Task: estimate the HSE06 + SOC result for n-type conduction in rhombohedral ordered Sn$_{0.75}$Ge$_{0.25}$Te (space group No. 160).
Answer: Seebeck coefficient at 900 K and a carrier concentration of 1e+18 cm⁻³ 80 μV K⁻¹, Seebeck coefficient at 900 K and a carrier concentration of 1e+19 cm⁻³ -102 μV K⁻¹, Seebeck coefficient at 900 K and a carrier concentration of 1e+20 cm⁻³ -215 μV K⁻¹ and Seebeck coefficient at 900 K and a carrier concentration of 1e+21 cm⁻³ -132 μV K⁻¹